Computed values

* F/NH-terminated β-Si3N4(0001) surface (6.0 F and 6.0 NH per nm²) after replacement of 2.7 N atoms per nm² with 3 F each, 1.50 nm² slab cell: r2SCAN+rVV10 (remark: a rebuilt layer, which a real surface needn't reach; from a provisional projection; this coverage is unstable against its neighbours, or a lower structure was missed) mean F-Si ICOHP (added F bonded to 1 Si) -8.83 eV, mean F-Si bond order ICOBI (added F bonded to 1 Si) 0.65
* the gas-phase ion-pair formation e⁻ + NiPr2 → (CH3)2CHNC(CH3)2⁺ + H⁻ + e⁻, parent molecule: diisopropylaminyl radical: ωB97M-V//ωB97X-D3(BJ) (remark: not checked against measurements) thermochemical threshold energy at 0 K 8.54 eV
* amorphous SiO2 surface with OH groups at a density of 4.1 nm⁻², following the adsorption step Ru(PhEt)(Et-chd) + O-H* → O-Ru(PhEt)(Et-chd·H)*, reaction Ru(PhEt)(Et-chd·H)* + H2 → RuH(PhEt)* + Et-chd·H2, A = 1.45 nm², P = 10 Pa: transition-state theory on rev-vdW-DF2//r2SCAN+rVV10 (remark: not checked against measurements; one patch of a glass that a learned potential made; the precursor's own reaction is doubtful; the slab has a lower form) Arrhenius activation energy of desorption of the gaseous product (250 °C) 0.59 eV, log10 of the rate constant of desorption of the gaseous product in s⁻¹ (250 °C) 11.8
* 2H-WSe2 (P63/mmc), B on Se's site, with the pure elements as reservoirs: HSE06 (remark: not checked against measurements) formation energy with Fermi level in mid gap 2.99 eV, most stable charge with Fermi level in mid gap -1 e, formation energy with Fermi level at valence band top (charge 0) 3.51 eV, formation energy with Fermi level at valence band top (charge -1) 3.75 eV
* perovskite SrTiO3, (111) film clamped to the lattice of SrNbO3, space group Cc, pseudocubic axes a ≤ b ≤ c: LDA (remark: not checked against measurements) lattice constant a 3.913 Å, lattice constant b 3.914 Å, lattice constant c 3.914 Å, volume per formula unit 59.84 Å³, mean bond angle at the anions that join octahedra 169.6 degrees, largest deviation of a cell angle from 90° 1.9 degrees
* C2H2 adsorbate on Co(0001): RPBE//rev-vdW-DF2 (remark: the same calculation in rev-vdW-DF2 missed its lab check) adsorption energy (negative if bound) -2.08 eV, formation energy (against CH4(g) and H2(g)) 2.46 eV
* Zr-doped wurtzite GaN with Zr on 12.5% of cation sites and charge-compensating vacancies on 4.17% of cation sites, cell and ions relaxed to zero stress, single Ga40Zr6N48 SQS cell: HSE06 (remark: this method missed its lab check) computed band gap (counting any defect levels) 2.81 eV
* Al(C2H5)3_ad on the Al3Sc(111) facet terminated by both Al and Sc and already bearing Cl adatoms at an areal density of 6.9 nm⁻², slab cell with a surface area of 1.16 nm²: rev-vdW-DF2 (remark: this method missed its lab check on clean surfaces) adsorption energy (negative if bound) -0.77 eV